## nitrided SiO$_2$ film on the Si(110) substrate, Si dangling bond (backed by three Si, a centre of the Pb family) (charge +1; 1.3 Å into the Si from the interface; nearest its centre are Si at 0.0 Å, Si at 2.3 Å and Si at 2.3 Å) in a stack
PBEsol on HSE06 geometries results
remark: atoms' shifts narrowly missed their lab check; one small model of the interface
initial-state Si 2p binding energy shift due to the defect, for a single atom 4.2 Å from the defect centre: 0.30 eV